{"compound": "gas-phase DI channel e⁻ + RhCl(CO) → 2e⁻ + Rh(CO)⁺ + Cl", "method": "CCSD(T)//ωB97X-D3(BJ)", "remark": "not checked against measurements; a ground state's spin is unsure", "thermochemical threshold energy at 0 K [eV]": 11.14}
{"compound": "gas-phase DEA reaction Si(SiH3)Cl + e⁻ → Si(SiH3)⁻ + Cl", "method": "B2GP-PLYP-D3(BJ)//ωB97X-D3(BJ)", "remark": "not checked against measurements", "thermochemical threshold energy at 0 K [eV]": 2.59}
{"compound": "gas-phase dissociative electron attachment e⁻ + Al2Me6 → AlMe3⁻ + AlMe3", "method": "CCSD(T)//ωB97X-D3(BJ)", "remark": "not checked against measurements", "thermochemical threshold energy at 0 K [eV]": 0.87}
{"compound": "gas-phase DEA pathway of MnBr(CO)5 with MnBr(CO)4⁻ as the ionic fragment and CO as the neutral fragment", "method": "r2SCAN-D4//ωB97X-D3(BJ)", "remark": "not checked against measurements", "thermochemical threshold energy at 0 K [eV]": -1.31}
{"compound": "gas-phase DI channel e⁻ + CoF2Cl → 2e⁻ + CoF2⁺ + Cl", "method": "CCSD(T)//ωB97X-D3(BJ)", "remark": "not checked against measurements", "thermochemical threshold energy at 0 K [eV]": 13.17}
{"compound": "gas-phase DEA reaction NbFCl2 + e⁻ → NbCl2⁻ + F", "method": "CCSD(T)//ωB97X-D3(BJ)", "remark": "not checked against measurements; a ground state's spin is unsure", "thermochemical threshold energy at 0 K [eV]": 4.43}
{"compound": "Cl⁻ production by DEA to gas-phase IrHCl with IrH as the neutral fragment", "method": "PBE0-D3(BJ)//ωB97X-D3(BJ)", "remark": "not checked against measurements", "thermochemical threshold energy at 0 K [eV]": -0.14}
{"compound": "gas-phase dissociative ionization e⁻ + CF3CF=CH2 → CF3 + CH2=CF⁺ + 2 e⁻", "system": "parent molecule: 2,3,3,3-tetrafluoropropene", "method": "ωB97M-V//ωB97X-D3(BJ)", "thermochemical threshold energy at 0 K [eV]": 13.29}
{"compound": "reaction HOCH2CH2OH(g) + e⁻ → HOCHCH2OH⁻(g, weakly bound fragment complex) + H(g)", "system": "parent molecule: ethylene glycol", "method": "ωB97M-V//ωB97X-D3(BJ)", "remark": "not checked against measurements", "thermochemical threshold energy at 0 K [eV]": 1.34}
{"compound": "O⁻ production by DEA to gas-phase CrOF4 with CrF4 as the neutral fragment", "method": "ωB97M-V//ωB97X-D3(BJ)", "remark": "not checked against measurements; far from the other functionals; the double hybrid and the other functionals disagree", "thermochemical threshold energy at 0 K [eV]": -0.40}
{"compound": "reaction NCl2Br(g) + e⁻ → NClBr⁻(g, weakly bound fragment complex) + Cl(g)", "method": "PBE0-D3(BJ)//ωB97X-D3(BJ)", "remark": "not checked against measurements", "thermochemical threshold energy at 0 K [eV]": -0.78}
{"compound": "Te⁺ + Br + 2e⁻ channel of gas-phase TeBr electron ionization", "method": "ωB97M-V//ωB97X-D3(BJ)", "remark": "not checked against measurements", "thermochemical threshold energy at 0 K [eV]": 11.14}
{"compound": "ionizing electron–Ge(OH)3 collision producing Ge(OH)2 + OH⁺ + 2e in the gas phase", "method": "B2GP-PLYP-D3(BJ)//ωB97X-D3(BJ)", "remark": "not checked against measurements", "thermochemical threshold energy at 0 K [eV]": 15.00}
{"compound": "gas-phase dissociative ionization e⁻ + SnCl2(thf) → SnCl2⁺ + THF + 2 e⁻", "system": "thf: tetrahydrofuran", "method": "PBE0-D3(BJ)//ωB97X-D3(BJ)", "remark": "not checked against measurements", "thermochemical threshold energy at 0 K [eV]": 10.68}
{"compound": "Rh⁺ + O + 2e⁻ channel of gas-phase RhO electron ionization", "method": "r2SCAN-D4//ωB97X-D3(BJ)", "remark": "not checked against measurements; an atom's spin-orbit lowering may be too small", "thermochemical threshold energy at 0 K [eV]": 12.11}
{"compound": "gas-phase ion-pair formation e⁻ + GaMe(OH)2 → GaMe(OH)⁺ + OH⁻ + e⁻", "method": "PBE0-D3(BJ)//ωB97X-D3(BJ)", "remark": "not checked against measurements", "thermochemical threshold energy at 0 K [eV]": 9.47}
{"compound": "breakup of a free Rh(OAc) molecule into atomic rhodium and OAc⁻ on electron capture", "method": "PBE0-D3(BJ)//ωB97X-D3(BJ)", "remark": "not checked against measurements; a ground state's spin is unsure; an atom's spin-orbit lowering may be too small", "thermochemical threshold energy at 0 K [eV]": 0.36}
{"compound": "gas-phase DI channel e⁻ + FeOF2 → 2e⁻ + FeOF⁺ + F", "method": "PBE0-D3(BJ)//ωB97X-D3(BJ)", "remark": "not checked against measurements; a ground state's spin is unsure", "thermochemical threshold energy at 0 K [eV]": 14.17}
{"compound": "the gas-phase dissociative ionization e⁻ + Pt(OH)2 → Pt(OH) + OH⁺ + 2 e⁻", "method": "ωB97M-V//ωB97X-D3(BJ)", "remark": "not checked against measurements; a ground state's spin is unsure", "thermochemical threshold energy at 0 K [eV]": 16.47}
{"compound": "dissociative ionization of gaseous SbCl2(NCO) to SbCl2⁺ + NCO + 2e⁻ by electron impact", "method": "CCSD(T)//ωB97X-D3(BJ)", "remark": "not checked against measurements", "thermochemical threshold energy at 0 K [eV]": 11.69}
{"compound": "gas-phase dissociative attachment (e + La(SiH3)Cl2 → SiH3⁻ + LaCl2)", "method": "CCSD(T)//ωB97X-D3(BJ)", "remark": "not checked against measurements", "thermochemical threshold energy at 0 K [eV]": 0.99}
{"compound": "gas-phase dissociative electron attachment e⁻ + n-Si4H10 → SiH3SiHSiH2SiH3 + H⁻", "system": "parent molecule: tetrasilane", "method": "CCSD(T)//ωB97X-D3(BJ)", "remark": "not checked against measurements", "thermochemical threshold energy at 0 K [eV]": 2.93}
{"compound": "gas-phase dissociative ionization e⁻ + Al(C5Me5)Me → Al(C5Me5) + CH3⁺ + 2 e⁻", "method": "PBE0-D3(BJ)//ωB97X-D3(BJ)", "remark": "not checked against measurements", "thermochemical threshold energy at 0 K [eV]": 11.17}
{"compound": "gas-phase ion-pair formation e⁻ + AlMe(acac) → Al(acac)⁺ + CH3⁻ + e⁻", "system": "acac: acetylacetonato", "method": "r2SCAN-D4//ωB97X-D3(BJ)", "remark": "not checked against measurements", "thermochemical threshold energy at 0 K [eV]": 8.68}
{"compound": "gas-phase DEA reaction SnH2F2 + e⁻ → SnH2F⁻ + F", "method": "PBE0-D3(BJ)//ωB97X-D3(BJ)", "remark": "not checked against measurements", "thermochemical threshold energy at 0 K [eV]": 2.60}
{"compound": "gas-phase DI channel e⁻ + ClCN → 2e⁻ + CN⁺ + Cl", "system": "parent molecule: cyanogen chloride", "method": "r2SCAN-D4//ωB97X-D3(BJ)", "thermochemical threshold energy at 0 K [eV]": 18.35}
{"compound": "electron-impact fragmentation of MoCl(CO) gas into the cation Mo(CO)⁺ and the atomic anion Cl⁻", "method": "ωB97M-V//ωB97X-D3(BJ)", "remark": "not checked against measurements", "thermochemical threshold energy at 0 K [eV]": 7.44}
{"compound": "gas-phase dissociative electron attachment e⁻ + Al(OMe) → Al⁻ + OCH3", "method": "r2SCAN-D4//ωB97X-D3(BJ)", "remark": "not checked against measurements", "thermochemical threshold energy at 0 K [eV]": 4.22}
{"compound": "gas-phase dissociative electron attachment e⁻ + GaMeBr → GaBr + CH3⁻", "method": "ωB97M-V//ωB97X-D3(BJ)", "remark": "not checked against measurements", "thermochemical threshold energy at 0 K [eV]": 0.79}
{"compound": "the gas-phase ion-pair formation e⁻ + BF(NH2) → BF⁺ + NH2⁻ + e⁻", "method": "ωB97M-V//ωB97X-D3(BJ)", "remark": "not checked against measurements", "thermochemical threshold energy at 0 K [eV]": 13.68}
{"compound": "the gas-phase dissociative ionization e⁻ + MoO2Cl(NEtMe) → MoO2(NEtMe)⁺ + Cl + 2 e⁻", "method": "ωB97M-V//ωB97X-D3(BJ)", "remark": "not checked against measurements", "thermochemical threshold energy at 0 K [eV]": 12.28}
{"compound": "gas-phase DEA reaction CH2Br2 + e⁻ → CHBr2⁻ + H", "method": "B2GP-PLYP-D3(BJ)//ωB97X-D3(BJ)", "remark": "not checked against measurements", "thermochemical threshold energy at 0 K [eV]": 2.43}